{"formula": "amorphous Si3N4 with 4.3 NH2 and 4.3 NH per nm²", "case": "surface N atom (bonded to 2 H and Si, and to Cl of the adsorbate; donating an H bond to N; 0.8 Å below the adsorbate-free surface's top heavy atom) beside intact adsorbed ClF3, coverage 0.86 per nm²", "xc": "r2SCAN+rVV10", "remark": "one small patch, and a learned potential made the glass; the surface is metastable, as it has a lower form; at best metastable, as a reacted form is lower", "shortest bond length N-H [Å]": 1.02, "longest bond length N-H [Å]": 1.03, "bond length N-Si [Å]": 1.83, "bond length N-Cl (to the adsorbate) [Å]": 2.09, "hydrogen-bond length from H to its acceptor (donated to N) [Å]": 2.27}
{"formula": "TMS-functionalized α-cristobalite SiO2(101) with 2.4 O-TMS and 2.4 OH per nm²", "case": "N atom (in a molecule with no bond to the surface; bonded to 2 H and C; accepting an H bond from O, donating 2 H bonds to O) of intact adsorbed aniline, adsorption density 0.61 nm⁻²", "xc": "r2SCAN+rVV10", "remark": "one of several forms of this termination", "shortest bond length N-H [Å]": 1.01, "longest bond length N-H [Å]": 1.02, "bond length N-C [Å]": 1.41, "hydrogen-bond length from H to its acceptor (accepted from O) [Å]": 1.85, "shortest hydrogen-bond length from H to its acceptor (donated to O) [Å]": 2.11, "height above the adsorbate-free surface's top heavy atom [Å]": -1.7}
{"formula": "NH2-terminated AlN(0001) with NH3 replacing NH2 on one in four of the top Al atoms", "case": "surface N atom (bonded to 2 H and Al, and to Mo of the adsorbate; accepting an H bond from N, donating 2 H bonds to N; 0.2 Å above the adsorbate-free surface's top heavy atom) beside intact adsorbed MoO2Cl2, adsorption density 1.00 nm⁻²", "xc": "r2SCAN+rVV10", "remark": "the slab has an unscreened polarization field", "shortest bond length N-H [Å]": 1.02, "longest bond length N-H [Å]": 1.04, "bond length N-Al [Å]": 2.00, "bond length N-Mo (to the adsorbate) [Å]": 2.39, "hydrogen-bond length from H to its acceptor (accepted from N) [Å]": 2.31, "shortest hydrogen-bond length from H to its acceptor (donated to N) [Å]": 1.87}